Within r²SCAN+U+rVV10, triclinic Ag3 O12 V4 (space group P1) is found to have a mass density of 5.04 g cm⁻³, an energy above the lowest-energy combination of other phases of 31 meV atom⁻¹ and a DOS at the Fermi level of 0.09 per eV per atom.
Within r2SCAN, orthorhombic Al2 La5 (space group Ibam) is found to have a mass density of 5.64 g cm⁻³, an energy above the lowest-energy combination of other phases of 42 meV atom⁻¹, an E<sub>coh</sub> of 4.08 eV per atom and a DOS at the Fermi level of 1.06 per eV per atom.
Within r2SCAN, triclinic As1 C54 Ti26 Zr27 (space group P-1) is found to have a mass density of 5.85 g cm⁻³, an energy above the lowest-energy combination of other phases of 117 meV atom⁻¹, an E<sub>coh</sub> of 7.25 eV per atom and a DOS at the Fermi level of 0.18 per eV per atom.
cubic Ge64 Y1 (space group P-43m) was studied in revTPSS, where its mass density equals 5.00 g cm⁻³ and its DOS at the Fermi level equals 0.24 per eV per atom.
Within r²SCAN+rVV10, half-Heusler MgPtSb is found to have a mass density of 9.19 g cm⁻³, an energy above the lowest-energy combination of other phases of -92 meV atom⁻¹, an E<sub>coh</sub> of 4.34 eV per atom and a DOS at the Fermi level of 0.40 per eV per atom.
orthorhombic Ga1 Mn2 Pt5 (space group Cmmm) was studied in r2SCAN, where its mass density equals 16.11 g cm⁻³, its energy above the lowest-energy combination of other phases equals -30 meV atom⁻¹, its E<sub>coh</sub> equals 5.37 eV per atom and its DOS at the Fermi level equals 0.28 per eV per atom.
monoclinic C5 Ta2 Zr4 (space group C2/m) was studied in r2SCAN, where its mass density equals 8.83 g cm⁻³, its energy above the lowest-energy combination of other phases equals -1 meV atom⁻¹, its E<sub>coh</sub> equals 7.90 eV per atom and its DOS at the Fermi level equals 0.25 per eV per atom.
rhombohedral In1 Se8 Zr4 (space group R-3m) was studied in r2SCAN, where its mass density equals 4.84 g cm⁻³, its energy above the lowest-energy combination of other phases equals 7 meV atom⁻¹, its E<sub>coh</sub> equals 4.94 eV per atom and its DOS at the Fermi level equals 0.36 per eV per atom.
Mg32C15Sb (space group Im-3m) was studied in r²SCANh, where its mass density equals 2.69 g cm⁻³ and its energy above the lowest-energy combination of other phases equals 221 meV atom⁻¹.
Within r²SCAN+rVV10, AgCuGeTe3 (space group P21/m) is found to have a mass density of 7.07 g cm⁻³, an energy above the lowest-energy combination of other phases of 81 meV atom⁻¹, an E<sub>coh</sub> of 3.15 eV per atom and a DOS at the Fermi level of 0.38 per eV per atom.
tetragonal Ag1 Mg1 Zr1 (space group P4/nmm) was studied in r2SCAN, where its mass density equals 6.06 g cm⁻³, its energy above the lowest-energy combination of other phases equals 4 meV atom⁻¹, its E<sub>coh</sub> equals 3.56 eV per atom and its DOS at the Fermi level equals 0.32 per eV per atom.
Within r²SCAN+rVV10, rhombohedral Al1 Ga1 Sb2 (space group R3m) is found to have a mass density of 4.90 g cm⁻³, an energy above the lowest-energy combination of other phases of 3 meV atom⁻¹ and an E<sub>coh</sub> of 3.31 eV per atom.
Within r2SCAN, tetragonal As4 Be1 Cd1 Ge2 (space group I-4) is found to have a mass density of 5.24 g cm⁻³, an energy above the lowest-energy combination of other phases of 39 meV atom⁻¹ and an E<sub>coh</sub> of 3.17 eV per atom.
tetragonal Cr1 Pt2 (space group I4/mmm) was studied in r2SCAN, where its mass density equals 16.82 g cm⁻³, its energy above the lowest-energy combination of other phases equals -31 meV atom⁻¹, its E<sub>coh</sub> equals 5.34 eV per atom and its DOS at the Fermi level equals 0.56 per eV per atom.
tetragonal Au2 Ga2 La1 (space group P4/nmm) was studied in r2SCAN, where its mass density equals 10.72 g cm⁻³, its energy above the lowest-energy combination of other phases equals -20 meV atom⁻¹, its E<sub>coh</sub> equals 4.05 eV per atom and its DOS at the Fermi level equals 0.54 per eV per atom.
Within r²SCAN+rVV10, orthorhombic Hg1 Te1 Y2 (space group Cmcm) is found to have a mass density of 7.63 g cm⁻³, an energy above the lowest-energy combination of other phases of -3 meV atom⁻¹, an E<sub>coh</sub> of 4.09 eV per atom and a DOS at the Fermi level of 0.57 per eV per atom.
Within r2SCAN, tetragonal Ge2 In1 La2 (space group P4/mbm) is found to have a mass density of 6.73 g cm⁻³, an energy above the lowest-energy combination of other phases of -41 meV atom⁻¹, an E<sub>coh</sub> of 4.47 eV per atom and a DOS at the Fermi level of 0.47 per eV per atom.
Within r²SCAN+rVV10, Ca2Al2O5 (space group Ima2) is found to have a mass density of 3.53 g cm⁻³, an energy above the lowest-energy combination of other phases of -4 meV atom⁻¹ and an E<sub>coh</sub> of 6.27 eV per atom. Experimentally, Ca2Al2O5 (Ima2) has a density of 3.481 g/cm³ (X-ray density).
Within r2SCAN, orthorhombic Ag5 Ir1 Sc6 (space group Cmmm) is found to have a mass density of 7.17 g cm⁻³, an energy above the lowest-energy combination of other phases of 8 meV atom⁻¹, an E<sub>coh</sub> of 4.22 eV per atom and a DOS at the Fermi level of 0.68 per eV per atom.
Within r²SCAN+U, Zn3Ni2Mn4O12 (space group C2/c) is found to have a mass density of 5.54 g cm⁻³ and an energy above the lowest-energy combination of other phases of 12 meV atom⁻¹.
orthorhombic Ge5 Si2 Y4 (space group C222<sub>1</sub>) was studied in r2SCAN, where its mass density equals 5.63 g cm⁻³, its energy above the lowest-energy combination of other phases equals 16 meV atom⁻¹, its E<sub>coh</sub> equals 4.84 eV per atom and its DOS at the Fermi level equals 0.25 per eV per atom.
Within r2SCAN, Zr48GeSi15 (space group P1) is found to have a mass density of 6.11 g cm⁻³, an energy above the lowest-energy combination of other phases of 23 meV atom⁻¹, an E<sub>coh</sub> of 6.02 eV per atom and a DOS at the Fermi level of 1.01 per eV per atom.
Within r2SCAN, monoclinic Na1 O7 P2 Y1 (space group P2<sub>1</sub>) is found to have a mass density of 3.10 g cm⁻³, an energy above the lowest-energy combination of other phases of 21 meV atom⁻¹ and an E<sub>coh</sub> of 5.77 eV per atom.
Ti<sub>5</sub>Si<sub>2</sub>C<sub>3</sub> MAX phase was studied in PBEsol, where its mass density equals 4.55 g cm⁻³, its energy above the lowest-energy combination of other phases equals 5 meV atom⁻¹ and its DOS at the Fermi level equals 0.29 per eV per atom.
rhombohedral Co15 Ti2 Y2 (space group R-3m) was studied in r2SCAN, where its mass density equals 7.77 g cm⁻³, its energy above the lowest-energy combination of other phases equals 27 meV atom⁻¹, its E<sub>coh</sub> equals 4.78 eV per atom and its DOS at the Fermi level equals 0.62 per eV per atom.
triclinic C3 S8 (space group P-1) was studied in r²SCAN+rVV10, where its mass density equals 2.17 g cm⁻³, its energy above the lowest-energy combination of other phases equals 226 meV atom⁻¹ and its E<sub>coh</sub> equals 4.11 eV per atom.
Within r2SCAN, LaNiRuB2 (space group I-4m2) is found to have a mass density of 7.36 g cm⁻³, an energy above the lowest-energy combination of other phases of 11 meV atom⁻¹, an E<sub>coh</sub> of 5.99 eV per atom and a DOS at the Fermi level of 0.39 per eV per atom.
BiAl15As16S48 (space group Cm) was studied in optB86b-vdW, where its mass density equals 3.20 g cm⁻³ and its energy above the lowest-energy combination of other phases equals 51 meV atom⁻¹.
Within r2SCAN, tetragonal Al5 Ti4 Zn1 (space group P4/m) is found to have a mass density of 4.13 g cm⁻³, an energy above the lowest-energy combination of other phases of 6 meV atom⁻¹, an E<sub>coh</sub> of 4.25 eV per atom and a DOS at the Fermi level of 0.53 per eV per atom.
Within r2SCAN, tetragonal Ni4 Sb2 Y1 (space group P4<sub>2</sub>/mnm) is found to have a mass density of 8.36 g cm⁻³, an E<sub>coh</sub> of 4.39 eV per atom and a DOS at the Fermi level of 0.655 per eV per atom.
hexagonal CuS was studied in r2SCAN, where its mass density equals 4.74 g cm⁻³, its E<sub>coh</sub> equals 3.70 eV per atom and its DOS at the Fermi level equals 0.281 per eV per atom. In the lab, CuS (P63/mmc) shows a density of 4.64 g/cm³ (298 K) and a cohesive energy of 670.2 kJ/mol (standard enthalpy of atomisation at 298 K).
Within r²SCAN+rVV10, Ac2OsO6 (space group P21/c) is found to have a mass density of 8.77 g cm⁻³, an energy above the lowest-energy combination of other phases of 21 meV atom⁻¹ and an E<sub>coh</sub> of 6.38 eV per atom.